{"compound": "monoclinic As2Se3", "system": "interstitial Mn", "method": "DD-RSH-CAM", "remark": "a lower state may be missing; less sure for a partly filled d or f shell; a charge may not be stable; this method missed its lab check", "trap level Et − Ev (0/3−) [eV]": 1.96, "trap depth Ec − Et (0/3−) [eV]": 0.20}
{"compound": "diamond cubic Si", "space_group": "Fd-3m", "system": "Ge on Si's site next to interstitial Fe, net spin 3 μB at charge +1 and 2 μB at charge 0", "method": "DD-r2SCAN", "remark": "the pair isn't bound at some charges", "trap level Et − Ev (1+/0) [eV]": 0.54, "trap depth Ec − Et (1+/0) [eV]": 0.61}
{"compound": "HfZrO4", "space_group": "P-1", "system": "Se on O's site, an ordered alloy, on the 2i site with 1 Hf + 2 Zr + 1 O neighbours at a mean 2.20 Å", "method": "r2SCAN with HSE06 band edges", "remark": "an unsure finite-size correction; the host's gap may be too narrow", "trap level Et − Ev (6+/4+) [eV]": 0.80, "trap depth Ec − Et (6+/4+) [eV]": 4.58, "trap level Et − Ev (4+/2+) [eV]": 1.50, "trap depth Ec − Et (4+/2+) [eV]": 3.88}
{"compound": "tetragonal GeO2", "system": "Ir substituting for Ge, net magnetization 2 μB (q = +1), 1 μB (q = 0)", "method": "DFT-r2SCAN", "remark": "this method missed its lab check", "trap level Et − Ev (1+/0) [eV]": 0.85, "trap depth Ec − Et (1+/0) [eV]": 1.66}
{"compound": "m-ZrO2", "system": "defect pair of Ge substituting for Zr and Sr substituting for Zr, ground-state structure at each charge state q", "method": "DFT-HSE06", "remark": "the pair may not be bound; its two charges lie on unlike sites or axes; not checked against measurements", "trap level Et − Ev (2−/4−) [eV]": 4.35, "pressure derivative of the (-2/-4) level position above the valence-band maximum [meV/GPa]": 43, "pressure dependence of the (-2/-4) level depth below EC, d(EC − ET)/dP [meV/GPa]": -47}
{"compound": "corundum (Al2O3)", "system": "Ge substituting for Al, net magnetization 0 μB (q = +1), 1 μB (q = 0)", "method": "HISS", "remark": "one charge is never the lowest (negative U); this method missed its lab check", "trap level Et − Ev (1+/0) [eV]": 6.79, "trap depth Ec − Et (1+/0) [eV]": 2.65}
{"compound": "alpha-Ga2O3", "space_group": "R-3c", "system": "Ir on Ga's site", "method": "DD-RSH-CAM", "remark": "spin-orbit coupling matters here, and is left out; not converged with the cell's size; less sure for a partly filled d or f shell; a charge may not be stable; the carriers may be the host's own; the host's gap may be too wide", "trap level Et − Ev (4+/3+) [eV]": 0.24, "trap depth Ec − Et (4+/3+) [eV]": 5.65}
{"compound": "interstitial Nb in amorphous Si3N4", "system": "average of the lowest-energy sites of the cells", "method": "r2SCAN+rVV10 on r2SCAN geometries", "remark": "not checked against measurements; a learned potential made the glass; the guest binds to a flaw of the glass in some cells", "trap level Et − Ev (3+/2+) [eV]": 0.29, "trap level Et − Ev (2+/1+) [eV]": 1.18, "trap level Et − Ev (1+/0) [eV]": 1.76}